Calculated properties

RPBE//rev-vdW-DF2 predicts that the reaction Mo(CH3C(O)CC(CH3)O)(acac)2* → Mo(acac)2* + CH3C(O)CC(CH3)O* on Mo(110) (acac: acetylacetonate) has an energy barrier for the surface reaction from the adsorbed initial state of 0.83 eV.
rev-vdW-DF2 predicts that the reaction MoOBr3* → MoBr3* + O* on Si-terminated tetragonal MoSi2(112) (remark: this method missed its lab check; the saddle has no imaginary mode on a rigid slab; the saddle is mainly another motion than the bond's breaking; further bonds break past the saddle) has an energy barrier for the surface reaction from the adsorbed initial state of 0.15 eV.
r2SCAN+rVV10//rev-vdW-DF2 predicts that the surface dissociation step C2H6(ad) → 2 CH3(ad) on ruthenium(0001) (remark: the same calculation in rev-vdW-DF2 missed its lab check) has an energy barrier for the surface reaction from the adsorbed initial state of 2.05 eV and a transition-state energy relative to the gas-phase reactant of 1.67 eV.
r2SCAN+rVV10//rev-vdW-DF2 gives the reaction AlH2(Cp)* → AlH(Cp)* + H* on Al-terminated RuAl(100) (remark: the same calculation in rev-vdW-DF2 missed its lab check; the saddle has no imaginary mode on a rigid slab) an energy barrier for the surface reaction from the adsorbed initial state of 1.13 eV and a transition-state energy relative to the gas-phase reactant of -1.57 eV.